Simulation summary

We ran SevenNet-l3i5 (machine-learned potential) on WNbAl$_{10}$ (P312, no. 149) and found that its shear modulus (Hill average) is 36.45 GPa, its Young's modulus (Hill average) is 99.24 GPa, its elastic constant C11 is 164.3 GPa, its elastic constant C12 is 109.9 GPa, its elastic constant C13 is 86.63 GPa and its elastic constant C33 is 178.3 GPa.
We ran HSE06@PBE on Cs2HgS2O6 (R-3m) and found that its computed band gap is 3.21 eV.
When RuCo$_{2}$NiSi$_{8}$ (C2/m, no. 12) ((010) in-plane biaxial strain of +1%) is calculated with GGA-PBE, the longest distance from Ru to its first shell of neighbours is 2.475 Å and the strain normal to the (010) plane is -1.125 %.
When Ga$_{2}$CO (R$\bar{3}$m, no. 166) is calculated with GGA-PBE, the energy of formation is -0.11 eV per atom.